First-principles data

* scandium sesquitelluride (Sc$_2$Te$_3$) (C2/c): r2SCAN+rVV10 electron effective mass at 2° from [101] 0.24 m0, b-axis electron effective mass 0.27 m0, conduction-band effective mass along the [10$\bar{1}$] axis 1.7 m0
* Ag$_8$SeF$_6$ (R$\bar{3}$): r2SCAN mean Bader basin volume V$_{Bader}$ of Ag 18.5 Å³, mean Bader basin volume V$_{Bader}$ of Se 20.3 Å³, mean Bader basin volume V$_{Bader}$ of F 12.9 Å³
* C12H12N10O10S2Zn (P-1): r2SCAN+rVV10 elastic modulus c$_{45}$ -1.6 GPa, elastic modulus c$_{46}$ -2.6 GPa, elastic modulus c$_{56}$ -1.2 GPa
* Rh$_4$Ba$_3$Ge$_4$ (I$\bar{4}$3m): r2SCAN Fermi-level DOS projected onto Ba 5d orbitals (per eV per Ba atom) 0.36, Fermi-level DOS projected onto Rh 4d orbitals (per eV per Rh atom) 0.49, Fermi-level DOS projected onto Ge 4s orbitals (per eV per Ge atom) 0.049, Fermi-level DOS projected onto Ge 4p orbitals (per eV per Ge atom) 0.39
* Sn$_2$Ga$_3$CoSc$_3$ (P$\bar{6}$2m): r2SCAN CIELAB lightness L* 76, CIELAB a* (+ red, − green) 0.00, CIELAB b* -3, chroma (C*$_{ab}$) 3
* Co$_5$MoZr$_6$ (Cmmm): r2SCAN principal component of the electric field gradient at the molybdenum site -1.15 ×10²¹ V/m², asymmetry parameter of the electric field gradient at Mo 0.31, Mo quadrupolar coupling constant C$_Q$ (absolute value) 0.613 MHz, frequency of the uppermost Mo NQR line 0.181 MHz
* CrW$_4$Ti (C2/m): r2SCAN NN W–W separation 2.66 Å, shortest W–Cr bond length 2.67 Å, shortest Ti–Cr bond length 2.70 Å
* InSc$_2$YO (P4/mmm): r2SCAN principal component of the electric field gradient at the indium site 3.61 ×10²¹ V/m², asymmetry parameter of the electric field gradient at In 0.00, In quadrupolar coupling constant C$_Q$ (absolute value) 67.4 MHz, frequency of the uppermost In NQR line 11.2 MHz, principal component of the electric field gradient at the oxygen site -0.89 ×10²¹ V/m², asymmetry parameter of the electric field gradient at O 0.00
* Sn$_2$Al$_2$Se$_5$ (C2/m): r2SCAN+rVV10 energy spacing of the two uppermost valence bands 1.08 eV
* CuNi$_3$Co (R3m): r2SCAN fractional change in magnetic moment per fractional change in volume 0.79, inverse volume compressibility 209 GPa
* VZrGe (P4/nmm): r2SCAN mean Bader basin volume V$_{Bader}$ of Zr 15.8 Å³, mean Bader basin volume V$_{Bader}$ of V 12.8 Å³, mean Bader basin volume V$_{Bader}$ of Ge 22.4 Å³
* BiMoS (C2/m): r2SCAN+rVV10 (remark: metallic, and in good metals electrons carry most of the heat) bulk modulus divided by modulus of rigidity 1.62, longitudinal speed of sound 3.63 km/s, shear-wave speed c$_s$ 2.11 km/s, average sound speed v$_{avg}$ 2.34 km/s, Θ$_D$ 249 K, minimum lattice contribution to the thermal conductivity 0.56 W m⁻¹ K⁻¹